formula & system & functional & remark & quadrupole coupling C_Q of ⁷¹Ga [MHz] \\
\hline
low-density amorphous InGaZnO4 (5.53 g/cm³) & Ga atom (bonded to 5 O at 1.88 to 2.29 Å), defect-free, quenched sample 4 & r2SCAN with semicore states & such values missed their lab check; a learned potential made the glass & 6.8 \\